First-principles data

Formula & Symmetry & Method & Result & experimental value \\
\hline
KCuMnTe$_2$ & P4/nmm, No. 129 & DFT-r2SCAN & ρ$_{calc}$ 4.87 g/cm³; decomposition energy ΔE$_d$ (compound minus competing phases) 87 meV per atom; cohesive energy 3.13 eV/atom; N(E$_F$) 0.44 per eV per atom & - \\
ScTaPt$_2$Sn$_2$ & I$\bar{4}$2d, No. 122 & DFT-r2SCAN & ρ$_{calc}$ 11.39 g/cm³; decomposition energy ΔE$_d$ (compound minus competing phases) -107 meV per atom; cohesive energy 5.91 eV/atom & - \\
CaVP$_2$Se$_6$ & R3, No. 146 & r2SCAN+rVV10 & ρ$_{calc}$ 4.23 g/cm³; decomposition energy ΔE$_d$ (compound minus competing phases) 39 meV per atom; cohesive energy 3.84 eV/atom & - \\
Sm$_4$Ni$_3$WO$_{12}$ & P$\bar{1}$, No. 2 & DFT-HSE06 & ρ$_{calc}$ 8.05 g/cm³; decomposition energy ΔE$_d$ (compound minus competing phases) 30 meV per atom & - \\
PbSe & P6$_3$/mmc, No. 194 & r2SCAN+rVV10 & ρ$_{calc}$ 8.15 g/cm³; decomposition energy ΔE$_d$ (compound minus competing phases) 29 meV per atom; cohesive energy 3.54 eV/atom & PbSe (Fm-3m): cohesive energy 523 kJ/mol (heats of formation); PbSe (clausthalite, Fm-3m): density 8.1 g/cm³ (288 K) \\
CuMgNi$_3$O$_5$ & C2/m, No. 12 & DFT-r2SCAN & ρ$_{calc}$ 6.21 g/cm³; cohesive energy 4.79 eV/atom & - \\
Zr3O4Te2 & P4/nmm & r2SCAN+rVV10 & ρ$_{calc}$ 6.49 g/cm³; decomposition energy ΔE$_d$ (compound minus competing phases) 31 meV per atom; cohesive energy 6.67 eV/atom & - \\
TaNF & I4/m, No. 87 & DFT-r2SCAN & ρ$_{calc}$ 8.78 g/cm³; decomposition energy ΔE$_d$ (compound minus competing phases) 205 meV per atom; cohesive energy 6.52 eV/atom; N(E$_F$) 0.13 per eV per atom & - \\
BaSrTe2 & P63/mmc & DFT-PBE & ρ$_{calc}$ 4.89 g/cm³; decomposition energy ΔE$_d$ (compound minus competing phases) 34 meV per atom; cohesive energy 3.83 eV/atom & - \\
TiNb$_2$Fe$_3$C & I4$_1$/amd, No. 141 & DFT-r2SCAN & ρ$_{calc}$ 7.39 g/cm³; cohesive energy 5.91 eV/atom; N(E$_F$) 0.587 per eV per atom & - \\
CsTlO$_2$ & R$\bar{3}$m, No. 166 & r2SCAN+rVV10 & ρ$_{calc}$ 8.52 g/cm³; decomposition energy ΔE$_d$ (compound minus competing phases) 5 meV per atom; cohesive energy 3.35 eV/atom & - \\
ErBi$_2$O$_4$Br & P4/mmm, No. 123 & r2SCAN+rVV10 & ρ$_{calc}$ 8.94 g/cm³; decomposition energy ΔE$_d$ (compound minus competing phases) -73 meV per atom & - \\